Simulation summary

Within WC, Hf substituting for Ta in Ba2TiTaO6 (Fm-3m) (1 in 4) (remark: doubtful: it includes the strain energy of another functional's geometry) is found to have an energy of substitution of -1.80 eV.
Within DFT-PBEsol, a gold atom occupying a zinc lattice site in Cr1 Pd6 Zn1 (Pmmm, no. 47) (1 in 4) is found to have an energy of substitution of 1.02 eV.
Within DFT-PBEsol, a silicon atom occupying an arsenic lattice site in As1 Sc4 Se3 (I4/mmm, no. 139) (1 in 4) is found to have an energy of substitution of 1.09 eV.
Within DFT-PBEsol, Pd substituting for W (12-fold site) in W (Pm-3n) (1 in 32) is found to have an energy of substitution of 0.23 eV.
Within DFT (r2SCAN), a manganese atom occupying a molybdenum lattice site in β-MoGe2 (1 in 9) is found to have an energy of substitution of 1.12 eV.
Within PET-OMAD-S (machine-learned potential), a germanium atom occupying a silicon lattice site in Al6 Fe1 Si2 (P-62m, no. 189) (1 in 6) is found to have an energy of substitution of 0.03 eV.
A rhodium atom occupying a germanium lattice site (site 1 of 3) in triclinic CaGe2O5 (1 in 8) was studied in hybrid DFT (HSE06) (remark: doubtful: two programs disagree under PBEsol), where its energy of substitution equals 3.06 eV.
An indium atom occupying a molybdenum lattice site (site 4 of 4) in ordered MoS1.75Te0.25 (P3m1, no. 156) (1 in 12) was studied in rVV10, where its energy of substitution equals 3.47 eV.
Within SevenNet-0 (machine-learned potential), an antimony atom occupying a silicon lattice site (next to 3 Ru, 4 Sc and 2 Ti) in Ru3 Sc2 Si3 Ti1 (Cm, no. 8) (1 in 9) is found to have an energy of substitution of 0.87 eV.
Within DFT (r2SCAN), a lithium atom occupying a palladium lattice site (site 1 of 3) in Ca3 La3 Pd4 (C2, no. 5) (1 in 12) is found to have an energy of substitution of 1.92 eV.
An aluminum atom occupying a mercury lattice site in Cd2 Hg1 Mg1 Te4 (I-42m, no. 121) (1 in 4) was studied in DFT (LDA) (remark: doubtful: it includes the strain energy of another functional's geometry), where its energy of substitution equals 0.29 eV.
Within AM05, Pd substituting for Al in MoSi2-type Au2Al (I4/mmm) (1 in 9) (remark: doubtful: it includes the strain energy of another functional's geometry) is found to have an energy of substitution of 0.83 eV.
Within DFT (r2SCAN), a chromium atom occupying a copper lattice site in Cu1 O3 Si1 (Pmma, no. 51) (1 in 6) (remark: not the ground state; doubtful: it includes the strain energy of another functional's geometry) is found to have an energy of substitution of -2.03 eV.
A fluorine atom occupying an oxygen lattice site (next to 2 Al and 1 As) in Al1 As1 O4 (Cmmm, no. 65) (1 in 32) was studied in SevenNet-0 (machine-learned potential), where its energy of substitution equals -0.81 eV.
Within DFT-PBEsol, a zirconium atom occupying a hafnium lattice site (site 1 of 3) in Hf3 O8 Sn1 (P2, no. 3) (1 in 6) is found to have an energy of substitution of 0.17 eV.
A palladium atom occupying a copper lattice site (12-fold site) in Al6 Cu7 (R-3m, no. 166) (1 in 28) was studied in DFT (r2SCAN) (remark: doubtful), where its energy of substitution equals -0.93 eV.
Nb substituting for Ta (site 2 of 2) in TaZn3 (P63/mmc) (1 in 12) was studied in DFT (r2SCAN), where its energy of substitution equals -0.41 eV.
Y substituting for In in L12 Pt3In (Pm-3m) (1 in 8) was studied in rMS-RPBEl (remark: doubtful: it includes the strain energy of another functional's geometry), where its energy of substitution equals -2.36 eV.
Co substituting for Cu (site 4 of 5) in Pt6Cu5 (P1) (1 in 15) was studied in DFT-PBEsol, where its energy of substitution equals 0.53 eV.
Within PET-OMat-S (machine-learned potential), a zirconium atom occupying a tantalum lattice site (site 1 of 2) in C1 Ta1 Ti1 (R3m, no. 160) (1 in 8) is found to have an energy of substitution of 0.11 eV.
A tin atom occupying an indium lattice site (site 4 of 4) in ordered Sc0.2In0.8N (Cm, no. 8) (1 in 12) was studied in DFT-PBEsol, where its energy of substitution equals 0.09 eV.
An indium atom occupying a magnesium lattice site in Al1 B4 Mg1 (P6/mmm, no. 191) (1 in 4) was studied in MS-B86bl (remark: doubtful), where its energy of substitution equals 2.33 eV.
A gallium atom occupying an indium lattice site in Ag2 B1 In1 Se4 (I-4, no. 82) (1 in 4) was studied in PET-OMat-S (machine-learned potential), where its energy of substitution equals -0.08 eV.
Within vdW-DF2, a gold atom occupying a silver lattice site (site 1 of 2) in Ag3 P1 Se4 (I-42m, no. 121) (1 in 12) is found to have an energy of substitution of 0.44 eV.
Within hybrid DFT (HSE06), a palladium atom occupying a gold lattice site in Au1 Cu3 (Pmmm, no. 47) (1 in 8) is found to have an energy of substitution of -0.47 eV.
Ga substituting for Zn in YSc2Pd4Zn (R-3m) (1 in 4) was studied in GAM, where its energy of substitution equals -0.62 eV.
Within MACE-MPA-0 (machine-learned potential), a lithium atom occupying a zinc lattice site in Co2 Ga1 Ir2 Ti2 Zn1 (P-4m2, no. 115) (1 in 4) is found to have an energy of substitution of 0.36 eV.
Within MACE-MPA-0 (machine-learned potential), a gold atom occupying a magnesium lattice site in Ag2 Ge1 Mg1 O4 (I-4, no. 82) (1 in 4) is found to have an energy of substitution of 6.35 eV.
Within DFT (r2SCAN), a phosphorus atom occupying an oxygen lattice site in Bi1 Cu1 O2 (Immm, no. 71) (1 in 16) is found to have an energy of substitution of 3.99 eV.
A lithium atom occupying a magnesium lattice site in La1 Mg1 Ni4 (F-43m, no. 216) (1 in 4) was studied in PET-OMat-S (machine-learned potential), where its energy of substitution equals 0.19 eV.
Within DFT-PBEsol, Ge substituting for Zn (site 1 of 2) in Zn3Ta2O8 (C2/c) (1 in 6) is found to have an energy of substitution of 1.62 eV.
In substituting for Sn in AgCuHgSnS4 (I-4) (1 in 4) was studied in hybrid DFT (HSE06) (remark: doubtful: it includes the strain energy of another functional's geometry), where its energy of substitution equals 0.30 eV.